First-principles data

At the G₀W₀@r2SCAN level, Cr3Si-type Nb₃Rh shows a G0W0 electron lifetime at 2 eV of 5.2 fs, an inelastic mean free path of electrons at 2 eV from one-shot GW of 2.0 nm, an inelastic mean free path of electrons at 5 eV from one-shot GW of 0.6 nm, an inelastic lifetime τ of 2 eV holes in the G0W0 approximation of 5.3 fs and a hole IMFP at 2 eV (G0W0) of 1.35 nm. At the G₀W₀@r2SCAN level, Y2Pt3Cu (P63/mmc) shows a G0W0 electron lifetime at 2 eV of 6.5 fs, an inelastic mean free path of electrons at 2 eV from one-shot GW of 1.3 nm, an inelastic mean free path of electrons at 5 eV from one-shot GW of 0.4 nm, an inelastic lifetime τ of 2 eV holes in the G0W0 approximation of 9.1 fs and a hole IMFP at 2 eV (G0W0) of 1.7 nm. At the G₀W₀@r2SCAN level, Zr3TiN4 (Pm-3m) shows a G0W0 electron lifetime at 2 eV of 4.2 fs, an inelastic mean free path of electrons at 2 eV from one-shot GW of 2.0 nm, an inelastic mean free path of electrons at 5 eV from one-shot GW of 1.0 nm, an inelastic lifetime τ of 2 eV holes in the G0W0 approximation of 4.3 fs and a hole IMFP at 2 eV (G0W0) of 3.8 nm. According to G₀W₀@r2SCAN, monoclinic AuSn₃Tl₂ (No. 8) has a G0W0 electron lifetime at 2 eV of 9.9 fs, an inelastic mean free path of electrons at 2 eV from one-shot GW of 7.9 nm, an inelastic mean free path of electrons at 5 eV from one-shot GW of 1.5 nm, an inelastic lifetime τ of 2 eV holes in the G0W0 approximation of 7.2 fs and a hole IMFP at 2 eV (G0W0) of 4.2 nm. According to G₀W₀@r2SCAN, Hf2TiN (P63/mmc) (start: r²SCAN) has a G0W0 electron lifetime at 2 eV of 3.1 fs, an inelastic mean free path of electrons at 2 eV from one-shot GW of 1.1 nm, an inelastic lifetime τ of 2 eV holes in the G0W0 approximation of 2.0 fs, a hole IMFP at 2 eV (G0W0) of 0.58 nm and an inelastic mean free path of electrons at 5 eV from one-shot GW of 0.6 nm. According to G₀W₀@r2SCAN, trigonal In₃Te₂ (No. 164) (start: r²SCAN) has a G0W0 electron lifetime at 2 eV of 7.5 fs, an inelastic mean free path of electrons at 2 eV from one-shot GW of 3.8 nm, an inelastic lifetime τ of 2 eV holes in the G0W0 approximation of 4.6 fs, a hole IMFP at 2 eV (G0W0) of 2.5 nm and an inelastic mean free path of electrons at 5 eV from one-shot GW of 1.3 nm. According to G₀W₀@r2SCAN, Hf2ZrSi2 (P4/mbm) has a G0W0 electron lifetime at 2 eV of 8.1 fs, an inelastic mean free path of electrons at 2 eV from one-shot GW of 3.2 nm, an inelastic mean free path of electrons at 5 eV from one-shot GW of 0.6 nm, an inelastic lifetime τ of 2 eV holes in the G0W0 approximation of 4.4 fs and a hole IMFP at 2 eV (G0W0) of 1.3 nm. At the G₀W₀@r2SCAN level, hexagonal Li₂SiZn (No. 194) shows a G0W0 electron lifetime at 2 eV of 10.0 fs, an inelastic mean free path of electrons at 2 eV from one-shot GW of 7.3 nm, an inelastic mean free path of electrons at 5 eV from one-shot GW of 2.4 nm, an inelastic lifetime τ of 2 eV holes in the G0W0 approximation of 6.9 fs and a hole IMFP at 2 eV (G0W0) of 4.9 nm.